DFT results

compound, symmetry, functional, mass density [g/cm3], energy relative to competing phases [meV/atom], atomization energy per atom [eV per atom]
O5Pb3Ti, "P21, monoclinic", DFT-r2SCAN, 7.66, 32, 4.97